Aluminum impurity atoms dissolved in hafnium nitride HfN (Fm-3m) (rich limits set by the pure elements or spontaneous vacancies, ignoring other compounds) was studied in r2SCAN (remark: this method missed its lab check), where its equilibrium activation energy for diffusion by the Hf vacancy mechanism, relative to its most stable site (Hf-rich limit) equals 4.94 eV, its equilibrium E_a for N-vacancy-assisted diffusion from the ground-state site, Hf-rich equals 5.95 eV, its equilibrium E_a for Hf-vacancy-assisted diffusion from the ground-state site, N-rich equals 4.05 eV and its equilibrium activation energy for diffusion by the N vacancy mechanism, relative to its most stable site (N-rich limit) equals 8.61 eV.